the molybdenum adatom on the mixed molybdenum–silicon-terminated (103) face of MoSi$_{2}$ in the C11b structure (ideal cut) was studied in GGA-PBEsol (remark: not checked against measurements; its lowest form is Mo on Si's site plus Si adatom; this ideal face wouldn't be stable in equilibrium; may not be converged with the cell's size), where its E$_{form}$^eff (T = 300 °C, vs. bulk crystal at exact stoichiometry) equals 2.27 eV. the Ni adatom on Ni/Si-terminated δ-Ni2Si(011) (ideal cut, lowest-energy termination) was studied in GGA-PBEsol (remark: not checked against measurements; may depend on the cell's size; may not be converged with the cell's size; this ideal face wouldn't be stable in equilibrium), where its E$_{form}$^eff (T = 300 °C, vs. bulk crystal at exact stoichiometry) equals -0.43 eV.